Computed values

We ran r2SCAN+rVV10 on the reaction N-AlMeCl* + NH2 → N-AlMe(NH2)* + Cl (ligand's substitution by a radical; following N-H* + AlMe2Cl → N-AlMeCl* + CH4; the grafted Al is bonded to one N and one NH2 of the surface) on (10-10)-oriented AlN functionalized with a single NH2 at every surface Al site and a single H at every surface N site (calculated in a cell of 0.93 square nanometers) (remark: not checked against measurements; no other adsorption site was searched) and found that its initial-state adsorption energy ΔE_ads (negative if energetically favourable) is -0.22 eV.